DFT results

We ran r2SCAN ΔSCF on r2SCAN+rVV10 geometries on a C atom (in C5H5Mg; bonded to H, 2 C and Mg; one of 5 alike) of the adsorbed product of the step MgCp2 → Mg(C5H5)* + C5H5* on bare Ge(100) slab with p(2×2) dimer buckling (θ = 0.78 nm⁻²) (remark: its lab check passed, but had no case like this; the product may have lower forms) and found that its E$_B$(C 1s) (adsorbate-free surface E$_{vac}$ = 0, calibrated to one experimental line) is 289.00 eV. We ran r2SCAN molecular dynamics on the recoil ejection of Si(CH3) from the surface of amorphous SiO$_2$ covered with Si-CH$_3$ at 4.1 per 100 Å² (E$_{recoil}$ = 30.63 eV applied to Si(CH$_3$) as a whole along the outward surface normal, 3 Si-O surface bonds, Si 2.25 Å below the topmost atom, 1.45 nm² cell, 0 K, single trajectory, desorbing fragment = kicked atoms and any ligands dragged along, minus those lost) (remark: a learned potential made the glass) and found that its force pulling the departing fragment back at t = 4.61 fs is 6.20 eV/Å, its force pulling the departing fragment back at t = 9.22 fs is 8.51 eV/Å, its force pulling the departing fragment back at t = 13.86 fs is 9.13 eV/Å, its force pulling the departing fragment back at t = 19.49 fs is 8.11 eV/Å, its force pulling the departing fragment back at t = 25.76 fs is 7.64 eV/Å and its force pulling the departing fragment back at t = 33.51 fs is 7.50 eV/Å. When an Al atom (in C4H10AlO; bonded to O and C, and to Ge of the surface) of reacted AlMe2(OiPr) (split into C4H10AlO (on Ge and Si) and CH3 (on Si)) on bare Si0.5Ge0.5(100), with buckled dimers (p(2×2)) (coverage 0.82 per nm²) is calculated with r2SCAN+rVV10 (remark: one random arrangement of the alloy; other products may be lower), the Al-O bond distance is 1.83 angstrom, the Al-C bond distance is 1.94 angstrom, the bond length between adsorbate Al and surface Ge is 2.41 angstrom and the height z (z = 0 at the top heavy atom of the adsorbate-free surface) is 0.8 angstrom. We ran optB88-vdW//rev-vdW-DF2 on the SiHCl$_3$* → SiCl$_3$* + H* reaction on tmm-precovered (2.1 tmm/nm²) RuSi(110) of CsCl type with Ru/Si termination (0.97 nm² cell, tmm: trimethylenemethane) (remark: the same calculation in rev-vdW-DF2 missed its lab check on clean surfaces' barriers; it may split as it lands; a lower path may have been missed) and found that its forward barrier E$_a$,fwd, referenced to the adsorbed reactant is 0.16 eV.